Calculated properties

Rb₂MgCl₄ (space group I4/mmm, #139) / PBEsol / ΔE_f -2.01 eV atom⁻¹
CsAgSe (space group P6₃/mmc, #194) / HSE06 / ΔE_f -0.80 eV atom⁻¹
TaNbAs₂P₂ (space group Cm, #8) / r2SCAN / ΔE_f -0.65 eV atom⁻¹
HfNbCu2Si4 (space group P4mm) / PET-OMAD-S (machine-learned potential) / ΔE_f -0.53 eV atom⁻¹